Computed values

| Compound | Symmetry | System | Functional | Remark | Specific surface energy [J/m^2] |
|---|---|---|---|---|---|
| MgZrO3 (magnesium zirconate) | R-3 | (20-25) slab | r2SCAN meta-GGA | - | 1.30 |
| Ca5In2Sb6(010) | Pbam | - | r2SCAN+rVV10 | may be polar | 0.79 |
| Ag4HgGe2S7(11-1) | Cc | - | r2SCAN meta-GGA | - | 0.27 |
| Cu6Ag | Immm | (015) surface | r2SCAN meta-GGA | - | 1.52 |
| Ca5Ir6O18(321) | Im-3 | - | r2SCAN meta-GGA | perhaps lowered by a distortion | 0.73 |
| Si5O(PO4)6 | R-3 | (02-21) surface | r2SCAN+rVV10 | perhaps lowered by a distortion | 1.48 |
| HoAlO3 (holmium aluminate) | Pm-3m | (211) slab | r2SCAN meta-GGA | perhaps lowered by a distortion | 1.39 |
| MgHgZn2Se4(110) | I-42m | - | r2SCAN meta-GGA | - | 0.38 |
| Li2ZrTeO6 | R3 | (11-26) surface | r2SCAN meta-GGA | - | 1.43 |
| KTl2MoF6 | Fm-3m | (100) surface | r2SCAN+U | perhaps lowered by a distortion | 0.48 |
| Zr5TaC6(131) | C2/m | - | r2SCAN meta-GGA | - | 1.65 |
| ScHf3N2(20-21) | P-3m1 | - | r2SCAN meta-GGA | - | 1.64 |
| CsVTeO6(211) | Imma | - | r2SCAN meta-GGA | may be polar | 0.71 |
| Na5YO4(121) | Immm | - | r2SCAN meta-GGA | - | 0.62 |
| Li5NbO5(110) | C2/m | - | r2SCAN meta-GGA | - | 0.71 |
| MgZnPtO4(211) | P4122 | - | r2SCAN meta-GGA | may be polar | 1.89 |